Calculated properties

Compound; Case; Method; Remark; Mean jump length along the easiest percolating path [Å]
an extra C atom in amorphous Ru37Ta37N26; mean over cells; r²SCAN on a learned potential's geometries; "an unconverged hop may be higher; a learned potential made the glass"; 1.6